AlGa3N3P [Cm] was studied in r²SCAN+rVV10, where its conduction-band effective mass equals 0.19 m_0.
The (0001) surface of β-Si3N4 [P63/m] (7.3 Å film) was studied in HSE06@PBE, where its ionization potential (IP) equals 6.68 eV.
The (11-20) face of ZnMgO2 [P-6m2] (3.5 Å film) was studied in HSE06@PBE, where its conduction band minimum below the vacuum level equals 3.03 eV.
The (001) face of B1 rubidium chloride (6.5 Å film) was studied in PBEsol, where its ionization potential (IP) equals 6.04 eV.